{"formula": "tetragonal Sr2MgRh2", "sg": "#127", "xc": "DFT-r2SCAN", "reflectivity (450 nm) [%]": 52, "reflectivity (550 nm) [%]": 49, "reflectivity (633 nm) [%]": 51, "reflectivity (650 nm) [%]": 51}
{"formula": "rhombohedral CaZr4S8", "sg": "#166", "xc": "DFT-r2SCAN", "reflectivity (450 nm) [%]": 36, "reflectivity (550 nm) [%]": 26, "reflectivity (633 nm) [%]": 18, "reflectivity (650 nm) [%]": 17}
{"formula": "monoclinic Pt3Sn4", "sg": "#12", "xc": "DFT-r2SCAN", "reflectivity (450 nm) [%]": 57, "reflectivity (550 nm) [%]": 56, "reflectivity (633 nm) [%]": 57, "reflectivity (650 nm) [%]": 58}
{"formula": "tetragonal CaRhIn5", "sg": "#123", "xc": "DFT-r2SCAN", "reflectivity (450 nm) [%]": 63, "reflectivity (550 nm) [%]": 66, "reflectivity (633 nm) [%]": 67, "reflectivity (650 nm) [%]": 67}
{"formula": "monoclinic Y6SbS5", "sg": "#12", "xc": "DFT-r2SCAN", "reflectivity (450 nm) [%]": 16, "reflectivity (550 nm) [%]": 30, "reflectivity (633 nm) [%]": 61, "reflectivity (650 nm) [%]": 65}
{"formula": "orthorhombic BaAu4Si", "sg": "#63", "xc": "DFT-r2SCAN", "reflectivity (450 nm) [%]": 54, "reflectivity (550 nm) [%]": 59, "reflectivity (633 nm) [%]": 63, "reflectivity (650 nm) [%]": 64}
{"formula": "rhombohedral Sc4C2O", "sg": "#166", "xc": "DFT-r2SCAN", "reflectivity (450 nm) [%]": 33, "reflectivity (550 nm) [%]": 34, "reflectivity (633 nm) [%]": 27, "reflectivity (650 nm) [%]": 26}
{"formula": "BaCa2MgRh", "sg": "P4/mmm", "xc": "DFT-r2SCAN", "reflectivity (450 nm) [%]": 47, "reflectivity (550 nm) [%]": 49, "reflectivity (633 nm) [%]": 50, "reflectivity (650 nm) [%]": 49}
{"formula": "tetragonal Ca4MgSn3", "sg": "#140", "xc": "DFT-r2SCAN", "reflectivity (450 nm) [%]": 48, "reflectivity (550 nm) [%]": 51, "reflectivity (633 nm) [%]": 46, "reflectivity (650 nm) [%]": 46}
{"formula": "monoclinic SrMg3Pd", "sg": "#11", "xc": "DFT-r2SCAN", "reflectivity (450 nm) [%]": 65, "reflectivity (550 nm) [%]": 73, "reflectivity (633 nm) [%]": 78, "reflectivity (650 nm) [%]": 78}
{"formula": "tetragonal TiTa2Pt", "sg": "#131", "xc": "DFT-r2SCAN", "reflectivity (450 nm) [%]": 63, "reflectivity (550 nm) [%]": 65, "reflectivity (633 nm) [%]": 66, "reflectivity (650 nm) [%]": 66}
{"formula": "tetragonal Y2AuZn3Ga4", "sg": "#115", "xc": "DFT-r2SCAN", "reflectivity (450 nm) [%]": 56, "reflectivity (550 nm) [%]": 56, "reflectivity (633 nm) [%]": 58, "reflectivity (650 nm) [%]": 59}